First-principles data

- Ge2O3, sheet: rMS-RPBEl ionization potential 5.95 eV
- InZnVF₆ (space group P312), (112̄0) face, slab thickness = 5.3 Å: hybrid DFT (HSE06) ionization potential 6.70 eV
- ZrSSe (space group Pnma), (010) face, slab thickness = 3.8 Å: DFT (r2SCAN) ionization potential 6.36 eV
- ordered GaAs₀.₅Sb₀.₅ (space group Pmn2₁), (100) face, slab thickness = 4.2 Å: hybrid DFT (HSE06) ionization potential 5.42 eV
- ordered In₀.₆Ga₀.₄P (space group I4̄m2), (100) face, slab thickness = 8.0 Å: DFT-PBEsol ionization potential 5.18 eV
- Rb₄IrO₄ (space group I4/m), (100) face, slab thickness = 12.2 Å: DFT (r2SCAN) (remark: not the ground state) ionization potential 1.40 eV
- CoPSe (space group P2₁/c), (100) face, slab thickness = 11.1 Å: DFT-PBEsol ionization potential 4.87 eV
- ordered Hf₀.₅Zr₀.₂₅Ti₀.₂₅S₂ (space group Pm), nanosheet, 2-layer-thick film: TASK ionization potential 6.69 eV
- Sc3InN4 (space group Pmmn), (010) surface, 11.3 Å film: DFT-PBEsol ionization potential 3.89 eV
- InNbO₄ (space group C2/m), (110) face, slab thickness = 11.1 Å: DFT-PBEsol ionization potential 6.98 eV
- SrCuSF (space group P4/nmm), (100) face, slab thickness = 13.6 Å: DFT-PBEsol ionization potential 3.74 eV
- hexagonal Gd₂O₂S (space group P3̄m1), (101̄1) face, slab thickness = 11.8 Å: hybrid DFT (HSE06) ionization potential 2.41 eV